Computed values

## MgCdHg2Se4 (I-42m, tetragonal)
DFT (PBEsol) results
formation energy from the elements: -0.53 eV atom⁻¹

## ZnInGaSe2STe (P1)
DFT (r2SCAN) results
formation energy from the elements: -0.71 eV atom⁻¹

## CaHfSe3 (P-1, triclinic)
AM05 results
remark: doubtful: it includes the strain energy of another functional's geometry
formation energy from the elements: -1.45 eV atom⁻¹

## NbVC (P4/nmm, tetragonal)
DFT (r2SCAN) results
formation energy from the elements: -0.58 eV atom⁻¹

## Mg2HgZn2Te5 (R3m, rhombohedral)
AM05 results
formation energy from the elements: -0.45 eV atom⁻¹

## Zn3Ge3P3Sb2As (Cm, monoclinic)
hybrid DFT (HSE06) results
formation energy from the elements: -0.16 eV atom⁻¹

## CdZn3S3Te (P3m1, trigonal)
PBEsol+D3(BJ) results
remark: doubtful: it includes the strain energy of another functional's geometry
formation energy from the elements: -0.59 eV atom⁻¹

## YRuRh2C (P4/mmm, tetragonal)
r²SCAN+D3(BJ)-ATM results
formation energy from the elements: -0.46 eV atom⁻¹

## Fr4ZnAs2 (R-3m, rhombohedral)
optB86b-vdW results
formation energy from the elements: -0.42 eV atom⁻¹

## Ba2V2O7 (C2/m, monoclinic)
r²SCAN+D3(BJ) results
formation energy from the elements: -2.99 eV atom⁻¹

## MoNi3Al2 (P4/mmm, tetragonal)
PET-OMat-S (machine-learned potential) results
formation energy from the elements: -0.42 eV atom⁻¹

## tetragonal YNbO4 (I41/a, tetragonal)
DFT-LDA results
remark: doubtful: it includes the strain energy of another functional's geometry
formation energy from the elements: -3.58 eV atom⁻¹

## Nb2W3Mo4 (P-3m1, trigonal)
DFT (PBEsol) results
formation energy from the elements: -0.09 eV atom⁻¹

## WMoN (P2/m, monoclinic)
hybrid DFT (HSE06) results
remark: doubtful: it includes the strain energy of another functional's geometry
formation energy from the elements: -0.14 eV atom⁻¹

## NaPbIrH6 (P3m1)
r²SCAN+rVV10 results
formation energy from the elements: -0.17 eV atom⁻¹

## SrPd2GaP (I4mm, tetragonal)
DFT (PBEsol) results
formation energy from the elements: -0.84 eV atom⁻¹